Computed values

Q: What does DFT-r2SCAN give for W6CoRh5 [P1, #1]?
A: The density is 16.16 g/cm³, the mean distance to the nearest neighbour is 2.661 Å, the lattice constant a is 5.183 Å, the lattice constant b is 5.509 Å, the lattice constant c is 7.004 Å and the mean distance from Co to its 12 nearest neighbours is 2.709 Å.

Task: estimate the rev-vdW-DF2 result for NbVS6 [P-1, #2].
Answer: density 3.831 g/cm³, mean distance to the nearest neighbour 2.212 Å, lattice constant a 4.911 Å, lattice constant b 6.627 Å, lattice constant c 9.022 Å and mean distance from Nb to its 8 nearest neighbours 2.551 Å

Task: estimate the DFT-r2SCAN result for Ta3TiRu4Ni4Pt4 [Immm, #71].
Answer: density 14.95 g/cm³, mean distance to the nearest neighbour 2.640 Å, lattice constant a 7.387 Å, lattice constant b 7.576 Å, lattice constant c 7.979 Å and mean distance from Ta to its 12 nearest neighbours 2.707 Å

Task: estimate the DFT-r2SCAN result for La2IrRhAu [Pm, #6].
Answer: density 10.96 g/cm³, mean distance to the nearest neighbour 2.803 Å, mean distance from Rh to its 7 nearest neighbours 2.834 Å and mean distance from Ir to its 7 nearest neighbours 2.851 Å